According to HSE06, a Fe dopant on a Si site (Fe<sub>Si</sub>) in 4H-SiC (on the hexagonal site of Si, net spin 4 μB at charge 0 and 5 μB at charge -1) (remark: from an extrapolated curve; such barriers missed their lab check, and real ones can be far lower) has a classical hole capture barrier at charge -1 from the configuration coordinate diagram of 0.37 eV.
At the LDA on r2SCAN+rVV10 geometries level, a free-standing (-111) film of 6 cation layers cut from monoclinic (P21/c) Hf0.5Zr0.5O2 (Hf and Zr in alternate planes, with 2 H2O taken up on each face, doped with 1 Ti for Hf per 44 Å² cell, dopants in the second cation layer at the face with the higher vacuum level before doping) (remark: not checked against measurements; sensitive to the arrangement of H) shows a change with doping in E<sub>vac</sub>(high) − E<sub>vac</sub>(low), with high and low denoting the faces as ranked before doping of 0.17 eV.
At the r2SCAN+rVV10 level, the band of the antisymmetric Si-C stretch of CH3 bonded to Si (mixed with the skeletal bend at Si bonded to two C and two O; rock of CH3 bonded to Si; one mode per cell) at the reacting site after the step O-H* + SiMe3(OEt) → O-SiMe2(OEt)* + CH4 on amorphous SiO2 with 4.1 OH per nm² (1.5 nm² cell) (remark: not checked against measurements; one small patch, and a learned potential made the glass; the product may have lower forms) shows an IR intensity per cell from the dynamic dipole normal to the surface of 2.5 km/mol.
According to r²SCAN, an O atom (of a hydroxyl; neighbours In at 2.18 Å (which has 5 O), In at 2.18 Å (6 O), In at 2.39 Å (6 O); H at 0.976 Å; 0.98 Å from the defect) at interstitial H (charge +1; as a hydroxyl; nearest metals In at 2.5 Å, In at 2.6 Å, In at 2.7 Å, Ga at 2.8 Å and Ga at 2.8 Å) in a-In-Ga-O (cation ratio In:Ga = 1:1) (remark: not checked against measurements; a learned potential made the glass; includes a lasting rearrangement of the glass; without the cell's charged background, about 0.2 eV higher per unit of positive charge; with the core hole its sign may differ) has an O 1s XPS binding energy shift (initial-state approximation) referenced to the mean of all O sites in the defect-free film of 1.12 eV and an initial-state O 1s core-level shift (CLS) from the same atom's binding energy in the pristine structure of 1.42 eV.
At the HSE06-D3(BJ)//r2SCAN+rVV10 level, the etch step (*Si)2(*SiH)SiH + F2(g) → (*Si)2SiHF + *SiHF (F2 breaking the Si-Si dimer bond; biaxially strained by -2%) on Si(100)-(2×1), with one H on each dimer atom (1.14 nm² cell) (remark: its k-points omit Γ, so the gap may be too wide) shows a calculated gap between the highest occupied and lowest unoccupied levels of the thin slab before reaction, including surface states of 2.12 eV, an E<sub>HOMO</sub> − E<sub>vac</sub> of the slab before reaction of -5.30 eV and a slab conduction band minimum (CBM) including surface states, relative to vacuum, before reaction of -3.18 eV.
According to r2SCAN+rVV10//rev-vdW-DF2, N<sub>2</sub>H<sub>4</sub>* → NH<sub>2</sub>NH* + H* on Mo(321) precovered with 6.3 Br/nm² (1.11 nm² cell) (remark: not checked against measurements) has a reaction energy for separately adsorbed reactants and products of -0.93 eV.
According to ωB97X-D3(BJ), the gas-phase ligand-exchange reaction SiHCl<sub>3</sub> + In(CH<sub>3</sub>)<sub>3</sub> → SiHCl<sub>2</sub>CH<sub>3</sub> + In(CH<sub>3</sub>)<sub>2</sub>Cl has a length of the first reactant's silicon–chlorine bond undergoing reaction of 2.03 angstrom, a Mayer bond order of the first reactant's reacting silicon–chlorine bond of 1.22, a Hirshfeld atomic charge on silicon in reactant 1 of 0.35 e, a bond distance d(In–C) (reactant 2, reacting bond) of 2.15 angstrom, a Mayer bond order in reactant 2 of the In–C bond involved in the reaction of 1.03 and an indium partial charge in reactant 2 (Hirshfeld scheme) of 0.60 e.
At the r2SCAN ΔSCF on r2SCAN+rVV10 geometries level, a C atom (bonded to H and 2 C; 3.0 Å above the adsorbate-free surface's top heavy atom) of adsorbed Pt(MeCp)Me3 (with a ligand detached from its metal) on pristine AlN (10-10) facet (coverage 1.08 per nm²) (remark: not checked against measurements; partly dissociated, with a bond stretched by over 18%) shows a core-level C 1s binding-energy shift (relative to C bonded to H, 2 C and Pt in gaseous Pt(MeCp)Me3, 1.41, 1.43 and 2.33 Å from its heavy neighbours) of -1.04 eV, an initial-state part of the C 1s shift (relative to C bonded to H, 2 C and Pt in gaseous Pt(MeCp)Me3, 1.41, 1.43 and 2.33 Å from its heavy neighbours) of 0.20 eV and a final-state (screening) part of the C 1s shift (relative to C bonded to H, 2 C and Pt in gaseous Pt(MeCp)Me3, 1.41, 1.43 and 2.33 Å from its heavy neighbours) of -1.24 eV.